An H atom (of a hydroxyl; nearest O at 0.969 and 2.64 Å; its O has Zn at 2.03 Å (which has 4 O), Zn at 2.05 Å (4 O), In at 2.15 Å (5 O)) at an O vacancy holding two H (charge +2; as one H on metal and a hydroxyl; the missing O was bonded to 2 Ga and 1 Zn; nearest metals Ga at 1.8 Å, Zn at 2.0 Å, Ga at 2.7 Å, Zn at 3.1 Å and Zn at 3.6 Å) in low-density a-InGaZnO4 model with ρ = 5.24 g·cm⁻³ was studied in HSE06 on r²SCAN geometries (remark: such values missed their lab check, which had only other elements; a learned potential made the glass), where its ²H C_Q equals 0.294 MHz and its electric field gradient asymmetry parameter equals 0.04.